Calculated properties

* VCl<sub>2</sub>·H<sub>2</sub>O [Cmcm]: r2SCAN+rVV10 computed least direct gap 2.64 eV
* Cr<sub>2</sub>SbAsO<sub>6</sub> [P-3]: HSE06 computed least direct gap 4.11 eV
* SrLaFeO<sub>4</sub> [I4mm]: r2SCAN+U computed least direct gap 2.62 eV
* AgRuF<sub>7</sub> [Cm]: r2SCAN computed least direct gap 1.05 eV
* LaCuOS [P4/nmm]: HSE06 computed least direct gap 2.89 eV; vs measured: band gap 3.1 eV (298 K)
* SrPa2O6 [Immm]: HSE06 computed least direct gap 4.55 eV
* Pd<sub>2</sub>SI<sub>2</sub> [I4<sub>1</sub>/amd]: HSE06 computed least direct gap 1.99 eV
* Mg<sub>2</sub>SbN<sub>3</sub> [Cm]: HSE06 computed least direct gap 1.86 eV
* IrSBr [C2/m]: HSE06 computed least direct gap 1.84 eV
* Cs<sub>7</sub>Th<sub>6</sub>ICl<sub>30</sub> [R-3]: r2SCAN+rVV10 computed least direct gap 3.43 eV
* Hg<sub>2</sub>Ge<sub>2</sub>B<sub>4</sub>O<sub>11</sub> [P1]: PBE computed least direct gap 3.62 eV
* RbBaI<sub>3</sub> [Pnma]: HSE06 computed least direct gap 4.58 eV
* K2CaSc2S5 [P21/m]: r2SCAN+rVV10 computed least direct gap 2.07 eV
* SiPS [Cmm2]: HSE06 computed least direct gap 2.16 eV
* Sr<sub>2</sub>AsI [R-3m]: HSE06 computed least direct gap 2.34 eV
* Er<sub>2</sub>AuCl<sub>7</sub> [C2]: HSE06 (remark: 4f levels left out) computed least direct gap 4.90 eV
* KCu2VS4 [Ama2]: HSE06 computed least direct gap 2.17 eV
* Rb<sub>5</sub>Te<sub>3</sub> [I4/m]: HSE06 computed least direct gap 1.16 eV
* PbSnBr<sub>4</sub> [Pmn2<sub>1</sub>]: HSE06 computed least direct gap 3.64 eV
* KBaYWO<sub>6</sub> [F-43m]: HSE06 computed least direct gap 3.98 eV
* Na2AuO [Pnnm]: HSE06 computed least direct gap 2.13 eV
* Sb<sub>3</sub>AsO<sub>6</sub> [P-1]: HSE06 computed least direct gap 4.27 eV, computed band gap with spin-orbit coupling 4.21 eV
* Cs<sub>2</sub>Sc<sub>5</sub>SbS<sub>10</sub> [Pm]: HSE06 computed least direct gap 1.85 eV
* Pb(OH)2 [Fdd2]: HSE06 computed least direct gap 4.71 eV
* K<sub>2</sub>SnAs<sub>2</sub> [Ibam]: HSE06 computed least direct gap 1.87 eV
* B<sub>2</sub>SeS<sub>2</sub> [Cm]: HSE06 computed least direct gap 2.92 eV
* CuThNTe [P4/nmm]: HSE06 computed least direct gap 1.84 eV
* La<sub>2</sub>TeI<sub>4</sub> [C2/m]: HSE06 computed least direct gap 1.87 eV
* cubic perovskite CsHgF3 [Pm-3m]: PBE0 computed least direct gap 5.50 eV, density 6.62 g/cm³, energy above competing phases -16 meV/atom
* ZnHfF<sub>6</sub> [Fm-3m]: r2SCAN computed least direct gap 7.58 eV
* TlAuI<sub>2</sub> [P4<sub>2</sub>/m]: HSE06 computed least direct gap 3.84 eV, density 4.93 g/cm³, energy above competing phases 54 meV/atom
* Li<sub>2</sub>MoO<sub>4</sub> [Pc], no spin: r2SCAN computed least direct gap 4.74 eV